Computed values

Compound	System	Method	Remark	Result
methylated a-SiO₂ representing SiOCH, with surface densities of 2.8 nm⁻² for Si-CH₃ and 1.4 nm⁻² for OH	reaction O-H* + AlMe3 → O-AlMe2* + CH4 (AlMe3 = trimethylaluminium), 1.45 nm² cell	r2SCAN+rVV10	this method missed its lab check on barriers; one patch of a glass that a learned potential made; the slab may have a lower form	activation barrier from the adsorbed state 0.40 eV; ETS − E(separated reactants) -0.62 eV
hydroxylated monoclinic ZrO₂ (-111) surface with a bridging OH density of 4.5 nm⁻²	reaction O-H* + SiMe3(NMe2) → O-SiMe3* + HNMe2 (SiMe3(NMe2) = (dimethylamino)trimethylsilane), 1.33 nm² cell	r2SCAN+rVV10	this method missed its lab check on barriers; includes a rearrangement of the surface	activation barrier from the adsorbed state 0.80 eV
H-covered Ge(001)-2×1, strained by +1.5% in its plane	reaction H* + H* → H2(g) (recombinative desorption) at neighbouring atoms of two dimers in one row (Ge-H and Ge-H), 2.64 nm² cell	r2SCAN+rVV10	this method missed its lab check on barriers	energy barrier 1.69 eV; backward barrier from the adsorbed products 0.11 eV
native copper oxide modeled as Cu₂O(100) with 5.6 bridging OH nm⁻²	reaction O-H* + Si(nPr)(OMe)3 → O-Si(nPr)(OMe)2* + MeOH (Si(nPr)(OMe)3 = trimethoxy(propyl)silane), 1.43 nm² cell	HSE06-D3(BJ)//r2SCAN+rVV10	r2SCAN+rVV10 missed its lab check on barriers	activation barrier from the adsorbed state 1.07 eV; ETS − E(separated reactants) -0.13 eV
a-SiBCN containing 8 at.% H (Si₂₈B₂₄N₅₄C₈H₁₀ cell)	reaction B-N + H2 → B-H + H-N of one molecule with one B-N bond, at the bond with the lowest transition state found	rev-vdW-DF2 on r2SCAN+rVV10 geometries	barely checked against measurements; the glass is a bond-switching model; this glass's gap and easiest reactions may be those of defects; probably about 0.2 eV too low, to judge by coupled cluster on molecules	barrier height from the molecule's lowest-energy configuration adjacent to the bond 0.84 eV
fluorinated alpha-Al₂O₃(0001), 15.3 F/nm²	ligand transfer F* + GeCl4 → Cl* + GeFCl3, which hands Cl to a top Al atom (originally bonded to 3 O and 3 F), 1.37 nm² cell	r2SCAN+rVV10	this method missed its lab check on barriers; a lower path may exist; a surface atom is also pulled from its site	activation energy from the adsorbed state 3.40 eV; transition-state energy vs. reactants at infinite separation 3.10 eV; backward barrier from the adsorbed product state 0.87 eV; overall activation energy with desorption included, taken as the largest climb from any state to a later one 3.40 eV
bare W(110)	reaction C5H13O2Si* + H2O → C5H14O2Si + OH* at a full inhibitor layer of trimethoxy(propyl)silane (bound by Si(nPr)(OMe)3 → SiC5H13O2* + CH2O* + ½ H2; 2.0 per nm²), 1.48 nm² cell	RPBE//r2SCAN+rVV10	r2SCAN+rVV10 missed its lab check on layers' densities and losses; a higher saddle may lie on the way; the reference surface relaxed to a lower form	activation barrier from the adsorbed state 0.46 eV; ETS − E(separated reactants) 0.69 eV
otherwise H-covered Si(001)-2×1, with its top three layers of Ge	reaction Cl* + H* → HCl(g) (recombinative desorption; both atoms leave one Ge atom) with both atoms from the first of two neighbouring top atoms that aren't dimerised (GeH-Cl and GeH-H), 2.36 nm² cell	rev-vdW-DF2//r2SCAN+rVV10	r2SCAN+rVV10 missed its lab check on barriers	energy barrier 1.57 eV; backward barrier from the adsorbed products 0.66 eV
YF₃ (010)	ligand transfer F* + Al(CH3)3 → CH3* + AlF(CH3)2, which hands CH3 to a top Y atom (originally bonded to 8 F), 1.66 nm² cell	RPBE//r2SCAN+rVV10	r2SCAN+rVV10 missed its lab check on barriers; a higher saddle may lie on the way; a lower path may exist; the saddle may be that of another motion	activation energy from the adsorbed state 0.87 eV; transition-state energy vs. reactants at infinite separation 0.93 eV; backward barrier from the adsorbed product state 0.63 eV; overall activation energy with desorption included, taken as the largest climb from any state to a later one 0.93 eV
(2×1) structure of the clean Si₀.₇₅Ge₀.₂₅(001) surface	reaction SiH3CH3(g) → SiH2CH3* + H* (dissociative adsorption) at the two atoms of one dimer (bare Si and bare Si), 2.41 nm² cell	rev-vdW-DF2//r2SCAN+rVV10	r2SCAN+rVV10 missed its lab check on barriers; one random arrangement of the alloy	activation energy from the adsorbed state 0.47 eV; saddle-point energy relative to the separated reactants -0.14 eV; barrier for the reverse reaction 1.92 eV; maximum uphill energy along the reaction pathway, from any state to any later one 0.47 eV
clean silicon (001) 2×1 surface under an equibiaxial in-plane strain of −1.5%	reaction C (second layer) + Si (top layer) → C (top layer) + Si (second layer) (direct exchange between the top two layers; the two bonded atoms swap places directly, with no adatom or vacancy to help), 2.29 nm² cell	HSE06-D3(BJ)//r2SCAN+rVV10	not checked against measurements; a bare dimer is flat rather than buckled in some state	energy barrier 2.43 eV; barrier for the reverse reaction 2.70 eV
clean TiN (100) facet	reaction MoOCl4 → MoOCl3* + Cl* at a full inhibitor layer of acetylacetone (enol) (bound by Hacac → C5H7O2* + ½ H2; 3.4 per nm²), 1.78 nm² cell	rev-vdW-DF2//r2SCAN+rVV10	not checked against measurements; its electronic state is in doubt; the adsorbed precursor is ionized, so this holds only at about one per cell	activation barrier from the adsorbed state 1.68 eV
otherwise H-covered Si(001)-2×1	reaction Si3H8(g) → Si2H5* + SiH3* (dissociative adsorption) at neighbouring atoms of two dimers in one row (bare Si and bare Si), 2.36 nm² cell	HSE06-D3(BJ)//r2SCAN+rVV10	r2SCAN+rVV10 missed its lab check on barriers	activation energy from the adsorbed state 0.31 eV; saddle-point energy relative to the separated reactants -0.47 eV; barrier for the reverse reaction 2.65 eV; maximum uphill energy along the reaction pathway, from any state to any later one 0.31 eV
bare Mo(110)	reaction MoCl5 → MoCl5* (between the inhibitors) at a full inhibitor layer of 1-hexyne (bound by BuCCH → C6H9* + ½ H2; 5.9 per nm²), less one molecule per cell,, 1.54 nm² cell	r2SCAN+rVV10	not checked against measurements; the adsorbed precursor is ionized, so this holds only at about one per cell; the top may be a constrained point on the way into the layer	activation barrier from the adsorbed state 0.58 eV
bare amorphous InGaZnO4	etch step (*F)2(*O)2(*OH)Zn → the surface without it + ZnF2(g) (ZnF2 leaving; once the site has reacted with 2 HF), 1.16 nm² cell	HSE06-D3(BJ)//r2SCAN+rVV10	not checked against measurements; one patch of a glass that a learned potential made; other bonds change too; the products lie above the transition state; the saddle covers only part of the step	reaction barrier 1.24 eV; overall activation energy with desorption included, taken as the largest climb from any state to a later one 2.82 eV
clean Cu(111)	reaction C5H9O2* + H2 → tBuCOOH + H* at a full inhibitor layer of pivalic acid (bound by tBuCOOH → C5H9O2* + ½ H2; 3.4 per nm²), 1.48 nm² cell	RPBE//r2SCAN+rVV10	r2SCAN+rVV10 missed its lab check on layers' densities and losses	activation barrier from the adsorbed state 0.66 eV; ETS − E(separated reactants) 0.90 eV; reaction energy to the adsorbed products, relative to the separated reactants 0.17 eV; overall energy change of reaction from isolated reactants to isolated products -1.63 eV; ΔE_des (gaseous product) -1.80 eV
α-AlF3(01-12) with one added AlF3 unit	ligand transfer F* + BCl3 → Cl* + BFCl2, which hands Cl to the added Al atom (originally bonded to 5 F; already with 2 Cl in place of as many F), 1.92 nm² cell	r2SCAN+rVV10	this method missed its lab check on barriers; a higher saddle may lie on the way; the barrier may be largely the molecule's release from another site	activation energy from the adsorbed state 1.58 eV; transition-state energy vs. reactants at infinite separation 0.47 eV; overall activation energy with desorption included, taken as the largest climb from any state to a later one 1.58 eV
β-Si₃N₄(0001) terminated with 6.0 NH₂ and 6.0 NH groups per nm²	reaction N-SiH3* + NH3 + NH3 → N-SiH2(NH2)* + H2 + NH3 (co-reactant's ligand exchange; following N-H* + SiH3(NiPr2) → N-SiH3* + HNiPr2; the grafted Si is bonded to one NH of the surface), 1.50 nm² cell	RPBE//r2SCAN+rVV10	r2SCAN+rVV10 missed its lab check on barriers	activation energy from the adsorbed state 1.48 eV; saddle-point energy relative to the separated reactants 1.30 eV; backward barrier from the adsorbed products 1.54 eV
OH-terminated amorphous HfO₂ (6.7 OH nm⁻²)	reaction Hf(MeCp)2Me2 → Hf(MeCp)2Me* + Me* (Hf(MeCp)2Me2 = dimethylbis(methylcyclopentadienyl)hafnium), 1.19 nm² cell	r2SCAN+rVV10	this method missed its lab check on barriers; a lower path may exist; crowded by its periodic images; one patch of a glass that a learned potential made; other bonds change too	activation barrier from the adsorbed state 1.46 eV
monolayer h-BN	etch step F2(g) → F (near the surface, with no covalent bond to it) + F (on 1 B) (F2 breaking its F-F bond), 1.35 nm² cell	r2SCAN+rVV10	not checked against measurements; a spin crossing wasn't calculated	activation energy from the adsorbed state 0.21 eV; relative TS energy (separated reactants = 0) -0.07 eV; largest energy rise from any state to a later one on the reaction profile (overall barrier) 0.21 eV
disordered RuO₂/Ru(0001) with 3.8 OH nm⁻², a stand-in for ruthenium's native oxide	reaction Ru(tmm)(CO)3 → Ru(CO)3* + tmm* (Ru(tmm)(CO)3 = tricarbonyl(trimethylenemethane)ruthenium), 1.57 nm² cell	rev-vdW-DF2//r2SCAN+rVV10	r2SCAN+rVV10 missed its lab check on barriers; includes a change of the surface's moments; its electronic state is in doubt; one patch of a glass that a learned potential made; the adsorbed molecule has a nearly broken bond	activation barrier from the adsorbed state 1.76 eV
hydroxylated bixbyite In₂O₃(111) with 3.4×10¹⁴ cm⁻² bridging OH groups	reaction O-H* + O-InMe2* → (O)2InMe* + CH4 (later ligand exchange; following O-H* + InMe3 → O-InMe2* + CH4; the grafted In is bonded to one O and one OH of the surface), 1.78 nm² cell	RPBE//r2SCAN+rVV10	r2SCAN+rVV10 missed its lab check on barriers; a lower path may exist	energy barrier 1.30 eV; reverse barrier from an intermediate 0.91 eV
clean Pt(111)	reaction Hf(NMe2)4 → Hf(NMe2)3* + NMe2* (Hf(NMe2)4 = tetrakis(dimethylamido)hafnium), 1.07 nm² cell	r2SCAN+rVV10	this method missed its lab check on barriers; a higher saddle may lie on the way; crowded by its periodic images; its electronic state is in doubt	activation barrier from the adsorbed state 0.89 eV; ETS − E(separated reactants) -3.38 eV
Ru(0001) with 6.0 Cl per nm² on its terrace	etch step *RuO3 + *Cl → RuO3Cl(g) (the Ru is an adatom, and takes Cl from the terrace), 1.01 nm² cell	RPBE//r2SCAN+rVV10	not checked against measurements; a higher saddle may lie on the way; the saddle may be that of another motion	reaction barrier 0.68 eV